{"formula": "Cl2NbSe2Ta", "sg": "No. 31", "xc": "DFT-HSE06", "theoretical least direct gap [eV]": 1.37}
{"formula": "NaOH·H2O", "sg": "Pna21", "xc": "DFT-r2SCAN", "density [g/cm³]": 1.83, "energy above competing phases [meV/atom]": 23, "cohesive energy [eV/atom]": 3.54, "experiment": "NaOH(H2O)1 (orthorhombic, Pbca): density 1.72 g/cm³"}
{"formula": "AuLi2Sb", "sg": "No. 216", "xc": "DFT-r2SCAN", "share of sunlight that a flat surface absorbs [%]": 56, "plasmonic quality −ε1/ε2 at 250 nm": 0.83, "reflectance at 250 nm [%]": 61, "transmittance of daylight through a film 10 nm thick [%]": 32, "contrast of the reflectance between polarisations at 250 nm [points]": 0}
{"formula": "cesium aluminate (CsAlO2)", "sg": "No. 227", "xc": "DFT-r2SCAN", "remark": "without LO-TO splitting", "top optical phonon [cm-1]": 902}